Simulation summary

HSE03 gives Mn2Rh2BiSb (space group P-4m2) a density of states within about 0.4 eV of the Fermi level of 0.543 states/eV per atom, a spin polarisation near the Fermi level of -4.13 %, a largest spin moment on one atom of 4.411 μB and an energy of mixing from MnRhSb and MnRhBi in the F-43m structure of 1.809 meV/atom.

PET-OMat-S (machine-learned potential) gives NiCaGeSi2 (space group I4mm) a lowest optical phonon at the zone centre (negative if imaginary) of 115.4 cm⁻¹.

MACE-MPA-0 (machine-learned potential) gives BeMg4Se2Te3 (space group Imm2) a volume of 28.9 Å³ per atom.

PBEsol gives intermetallic ZrPdAg (space group I4mm) a resistivity times mean free path, ρλ (mean over directions) of 14.98 10⁻¹⁶ Ω m², a resistivity times mean free path, ρλ (in the basal plane) of 14.16 10⁻¹⁶ Ω m², a resistivity times mean free path, ρλ (along c) of 16.95 10⁻¹⁶ Ω m² and a Poisson's ratio (Hill average) of 0.350.